First-principles data

Q: What does HSE06 give for the point defect Sb_Hf in zircon-type hafnium silicate (spin magnetic moments of 0 and 1 μB in charge states -3 and -4, respectively) (remark: one charge is never the lowest (negative U))?
A: The (3−/4−) thermodynamic transition level above the valence band edge is 6.71 eV and the (3−/4−) thermodynamic transition level below the conduction band edge is 0.53 eV.

Q: What does DD-PBE0 on r2SCAN geometries give for an excess W atom dissolved in OSG (SiCOH) with 1 methyl : 3 Si (ensemble mean over amorphous models, lowest-energy site in each) (remark: not checked against measurements; the glass is a bond-switching model; this method may prefer other sites)?
A: The (2+/+) thermodynamic transition level above the valence band edge is 4.20 eV and the (+/0) thermodynamic transition level above the valence band edge is 5.18 eV.

Q: What does r2SCAN give for the (Mg_Ga–V_As) defect complex in GaAs (gallium arsenide) (minimum-energy configuration at every charge state) (remark: the spin is unsure)?
A: The (−/2−) thermodynamic transition level above the valence band edge is 0.87 eV, the d(E_T − E_V)/dp, -1/-2 level is -18 meV/GPa and the pressure coefficient of the depth of the (-1/-2) charge transition level below the conduction band edge is 128 meV/GPa.

Q: What does r2SCAN with HSE06 band edges give for the point defect Ag_Hf in ordered Hf0.5Zr0.5O2 (Cmmm) (remark: less sure for a partly filled d or f shell; the host's gap may be too narrow)?
A: The (+/0) thermodynamic transition level above the valence band edge is 0.93 eV, the (+/0) thermodynamic transition level below the conduction band edge is 4.37 eV, the (0/−) thermodynamic transition level above the valence band edge is 1.18 eV, the (0/−) thermodynamic transition level below the conduction band edge is 4.12 eV, the (−/2−) thermodynamic transition level above the valence band edge is 1.88 eV and the (−/2−) thermodynamic transition level below the conduction band edge is 3.42 eV.

Q: What does G0W0 from r2SCAN + r2SCAN relaxation energies give for the point defect Ru_i in WO3 (tungsten trioxide) (P21/c) (remark: a lower state may be missing; less sure for a partly filled d or f shell; a charge may not be stable; the host's gap is unsure; not converged with the cell's size; not checked against measurements)?
A: The (3+/2+) thermodynamic transition level above the valence band edge is 2.40 eV.

Task: estimate the HISS result for the point defect C_O in bixbyite indium oxide (Ia-3) (spin magnetic moments of 1 and 0 μB in charge states +3 and +2, respectively) (remark: it has rearranged away from the named sites; a lower state was found; one charge is never the lowest (negative U); this method missed its lab check).
Answer: (3+/2+) thermodynamic transition level above the valence band edge 2.05 eV and (3+/2+) thermodynamic transition level below the conduction band edge 1.49 eV

Task: estimate the r2SCAN result for the point defect Ru_i in 4H-silicon carbide (spin magnetic moments of 0 and 1 μB in charge states +2 and +1, respectively) (remark: this method missed its lab check).
Answer: (2+/+) thermodynamic transition level above the valence band edge 1.68 eV and (2+/+) thermodynamic transition level below the conduction band edge 0.92 eV

Q: What does DD-r2SCAN give for the (W_Hf–V_O) defect complex in monoclinic hafnium oxide (O site type: 4 × Hf at mean 2.20 Å, spin polarization 2 μB at q = +2 and 1 μB at q = +1, metastable minimum used for q = +2)?
A: The (2+/+) thermodynamic transition level above the valence band edge is 3.59 eV and the (2+/+) thermodynamic transition level below the conduction band edge is 2.99 eV.